optB88-vdW predicts that KAgCdSeS (P-1, #2) has a computed band gap of 1.7 eV.
rVV10 predicts that Cu2Se (C2/m, #12) has a computed band gap of 0.0 eV. Measurements on Cu2Se (α, Fm-3m) find a band gap of 1.25 eV.
r2SCAN+D3(BJ) predicts that Nb5Ga (P2/m, #10) (-0.75% strain applied along the [100] axis) has a computed band gap of 0.0 eV.
r²SCAN gives MgLaNi2P2 (P-3m1) (-1.5% biaxial strain in the (11-20) plane, other dimensions held) a computed band gap of 0.0 eV.
PBEsol predicts that Cd3Mn3S2Se4 (P-3m1, #164) (remark: not the ground state) has a computed band gap of 0.0 eV.
HSE06 gives AlBN2 (Pmn21) (+3% biaxial strain in the (100) plane, other dimensions held) a computed band gap of 5.3 eV.
SCAN predicts that CdSc3N (Pm-3m, #221) has a computed band gap of 0.0 eV.
r2SCANh gives PbCd3Te4 (Cm, #8) a computed band gap of 1.6 eV.
HSE06 predicts that HfTaW4 (Cmmm) has a computed band gap of 0.0 eV.
HSE12s predicts that TiRhNiAl (F-43m, #216) has a computed band gap of 0.0 eV.
MS-PBEl predicts that LiVOsSn (F-43m) has a computed band gap of 0.4 eV.
LDA gives AlB3As4 (R3m) a computed band gap of 0.0 eV.